Calculated properties

When Np2Rh2Al (P4/mbm) is calculated with optPBE-vdW, the computed energy band gap is 0.00 eV.

When TlGaSSe (P63mc) is calculated with HSE06+D3(BJ), the computed energy band gap is 0.86 eV.

When ScIrCo2 (P4/mmm) (at the lattice parameters of ScIrRh2) is calculated with GGA-PBEsol, the computed energy band gap is 0.00 eV.

When Sr3SnSe (Pm-3m) is calculated with mBJ, the computed energy band gap is 0.21 eV.

We ran GGA-PBEsol on Ru6BSi2 (P-62m) and found that its computed energy band gap is 0.00 eV.

We ran HSE12s on LaFCl2 (P63/mmc) (-0.8% equibiaxial strain in (0001)) and found that its computed energy band gap is 6.15 eV.

When TiSn2NbTe8 (P3m1) is calculated with HSE06+D3(BJ), the computed energy band gap is 0.00 eV.

We ran HSE on Mg3PN3 (P63/mmc) and found that its computed energy band gap is 0.00 eV.

When atokite (Pd3Sn) (-1% equibiaxial strain in (001)) is calculated with vdW-DF-C09, the computed energy band gap is 0.00 eV.

We ran HSE on Mn4Pt2CuAg (C222) (+1% equibiaxial strain in (001)) and found that its computed energy band gap is 0.00 eV.

We ran GGA-PBEsol on HfZr3P4 (P-3m1) (P-3m1-type order, 5% pairs of dissimilar atoms) and found that its computed energy band gap is 0.00 eV.

We ran HISS on BeCu2SiS4 (Ama2) and found that its computed energy band gap is 2.83 eV.